First-principles data

compound  symmetry  method  result
RhBr3  C2/m  r²SCAN+rVV10  layer thickness z_max − z_min from atomic coordinates 2.81 Å; relaxation strain of the exfoliated layer 0.0 %; basal spacing of the crystal 6.02 Å; shortest interlayer contact distance d_min 3.76 Å
LuSeI  Pmmn  r²SCAN+rVV10  layer thickness z_max − z_min from atomic coordinates 6.51 Å; basal spacing of the crystal 8.80 Å; shortest interlayer contact distance d_min 4.17 Å
SrFeB  P4/nmm  r²SCAN+rVV10  layer thickness z_max − z_min from atomic coordinates 4.94 Å; relaxation strain of the exfoliated layer 0.0 %; basal spacing of the crystal 8.76 Å; shortest interlayer contact distance d_min 4.53 Å
AgBSe2  P-1  r²SCAN+rVV10  layer thickness z_max − z_min from atomic coordinates 3.68 Å; basal spacing of the crystal 5.26 Å; shortest interlayer contact distance d_min 3.52 Å
GaS  C2/m  r²SCAN+rVV10  layer thickness z_max − z_min from atomic coordinates 5.04 Å; basal spacing of the crystal 6.77 Å; shortest interlayer contact distance d_min 3.58 Å
MnP2S8  P-1  r²SCAN+rVV10  layer thickness z_max − z_min from atomic coordinates 3.50 Å; basal spacing of the crystal 4.89 Å; shortest interlayer contact distance d_min 3.20 Å
PaOSeCl  R3m  r²SCAN+rVV10  layer thickness z_max − z_min from atomic coordinates 3.83 Å; relaxation strain of the exfoliated layer 0.0 %; basal spacing of the crystal 6.83 Å; shortest interlayer contact distance d_min 3.73 Å
YAsO3  R-3  r²SCAN+rVV10  layer thickness z_max − z_min from atomic coordinates 4.70 Å; relaxation strain of the exfoliated layer -0.7 %; basal spacing of the crystal 5.37 Å; shortest interlayer contact distance d_min 3.28 Å
VTe2  C2/m  r²SCAN+rVV10  layer thickness z_max − z_min from atomic coordinates 3.70 Å; basal spacing of the crystal 6.44 Å; shortest interlayer contact distance d_min 3.76 Å
Ge2SiAs3  C2/m  r²SCAN+rVV10  layer thickness z_max − z_min from atomic coordinates 4.86 Å; basal spacing of the crystal 6.86 Å; shortest interlayer contact distance d_min 3.58 Å
Sr6PdN  C2/m  r²SCAN+rVV10  layer thickness z_max − z_min from atomic coordinates 3.67 Å; basal spacing of the crystal 6.29 Å; shortest interlayer contact distance d_min 4.39 Å
FeCH3PO3·H2O  P21  r²SCAN+rVV10  layer thickness z_max − z_min from atomic coordinates 7.90 Å; relaxation strain of the exfoliated layer 0.0 %; basal spacing of the crystal 8.60 Å; shortest interlayer contact distance d_min 2.42 Å
AgSeO3  P21/m  r²SCAN+rVV10  layer thickness z_max − z_min from atomic coordinates 6.04 Å; basal spacing of the crystal 7.07 Å; shortest interlayer contact distance d_min 3.15 Å
BaSrPtAl  R3m  r²SCAN+rVV10  layer thickness z_max − z_min from atomic coordinates 4.13 Å; relaxation strain of the exfoliated layer 2.2 %; basal spacing of the crystal 8.48 Å; shortest interlayer contact distance d_min 4.75 Å
InSnO2F  P4mm  r²SCAN+rVV10  layer thickness z_max − z_min from atomic coordinates 4.01 Å; relaxation strain of the exfoliated layer -2.6 %; basal spacing of the crystal 4.83 Å; shortest interlayer contact distance d_min 2.79 Å
Bi4Te5S  Cm  r²SCAN+rVV10  layer thickness z_max − z_min from atomic coordinates 7.66 Å; basal spacing of the crystal 10.37 Å; shortest interlayer contact distance d_min 3.74 Å